{"formula": "eta2-CuAl", "sg": "C2/m", "case": "r2SCAN structure, axes b < c < a", "xc": "DFT-PBEsol", "product ρλ of resistivity and mean free path (constant mean free path, from the conductivity's mean over directions) [×10⁻¹⁶ Ω m²]": 12.1}